First-principles data

Q: What does transition-state theory on r²SCAN+rVV10 give for the reaction [C6H5N]H* + Y(MeCp)3 → [C6H5N]Y(MeCp)2* + MeCpH (Y(MeCp)3 = tris(methylcyclopentadienyl)yttrium) at a full inhibitor layer of aniline (bound by aniline + OH* → C6H6N* + H2O; 4.2 per nm²), less one molecule per cell, on amorphous HfO2 with 6.7 OH per nm² (1.19 nm² cell, gas at 10 Pa) (remark: not checked against measurements; an unconfirmed saddle; one patch of a glass that a learned potential made; the separated products may be too high; with estimated vibrations)?
A: The log10 of the site-normalised net rate (s⁻¹) at 150 °C, parallel reactions not considered is -18.7, the log10 of the site-normalised net rate (s⁻¹) at 250 °C, parallel reactions not considered is -15.8 and the log10 of the site-normalised net rate (s⁻¹) at 350 °C, parallel reactions not considered is -13.8.

Task: estimate the transition-state theory on optB88-vdW//r²SCAN+rVV10 result for the reaction O-H* + MoO2Cl2 → O-MoO2Cl* + HCl at a full inhibitor layer of butylphosphonic acid (bound by BuPO3H2 → PC4H10O3* + H*; 2.8 per nm²), less one molecule per cell, on wz-CoO(0001) with 5.7 bridging OH nm⁻², as a model of the native oxide on cobalt (1.40 nm² supercell, gas pressure 10 Pa) (remark: not checked against measurements; this method nearly closes the oxide's gap; with estimated vibrations).
Answer: log10 of the site-normalised net rate (s⁻¹) at 250 °C, parallel reactions not considered 4.2, log10 of the site-normalised net rate (s⁻¹) at 400 °C, parallel reactions not considered 4.2 and log10 of the site-normalised net rate (s⁻¹) at 550 °C, parallel reactions not considered 4.1